Crystal	Symmetry	Functional	Result
ordered Zn₀.₅Hg₀.₅S	No. 156	DFT-LDA	mean atomic volume 21 Å³ per atom
ordered Cd₀.₇₅Zn₀.₂₅Se	No. 215	SevenNet-0 (machine-learned potential)	K0 46 GPa